Simulation summary

crystal	system	theory	remark	mean oxygen-silicon bond length to the surface [Å]	mean charge of a molecule's largest adsorbed fragment from Bader analysis [e]	change in cell dipole moment relative to the uninhibited surface, positive with the positive end outward [e Å]
methylated amorphous SiO2 with 2.8 × 10¹⁴ Si-CH3/cm² and 1.4 × 10¹⁴ OH/cm² (SiOCH model)	full inhibitor layer of butylphosphonic acid (bound by BuPO3H2 + OH* → PC4H10O3* + H2O), lateral cell area 1.45 nm², 0.7 molecules per square nanometre	r2SCAN+rVV10	another form might fill its gaps; one patch of a glass that a learned potential made; the slab may have a lower form	1.64	-0.84	0.27